Calculated properties

zincblende zinc monoselenide
functional: r²SCAN
fixed-lattice temperature coefficient of the bandgap dE_g/dT around 300 K using r2SCAN phonons: -0.358 meV/K

ilmenite-type magnesium metastannate
functional: r²SCAN
fixed-lattice temperature coefficient of the bandgap dE_g/dT around 300 K using r2SCAN phonons: -0.677 meV/K